First-principles data

Crystal & Space group & Method & Remark & Bulk modulus [GPa] \\
\hline
Co$_{2}$Ni$_{2}$IrAl$_{5}$ & C2/m, no. 12 & MACE-MPA-0 (machine-learned potential) & - & 189 \\
rhombohedral K3P2RbZn & No. 160 & PET-MAD-S 1.6 (machine-learned potential) & - & 18 \\
Pb$_{3}$SnSe$_{2}$Te$_{2}$ & Cm, no. 8 & PBEsol & - & 47 \\
Ba$_{5}$Se$_{2}$S$_{2}$Te & Immm, no. 71 & MACE-MPA-0 (machine-learned potential) & - & 39 \\
Au$_{5}$Cu$_{4}$ & I4/mmm, no. 139 & PBEsol & - & 171 \\
Ca5MnP4 & Cm & PBEsol & not the ground state & 50 \\
InAlTe3 & Cmc21 & r2SCAN+D3(BJ) & - & 27 \\
B3N2As & R32 & rVV10 & - & 57 \\
Ag$_{6}$SnSb & P$\bar{6}$m2, no. 187 & PBEsol & - & 100 \\
Ti$_{2}$Al$_{3}$ & P4/m, no. 83 & PBEsol & - & 116 \\
Zr$_{4}$AuIn$_{3}$ & P4/mmm, no. 123 & PET-OMAD-S (machine-learned potential) & - & 102 \\
Co$_{5}$Pd$_{3}$ & Amm2, no. 38 & MEAM (force field) & - & 278 \\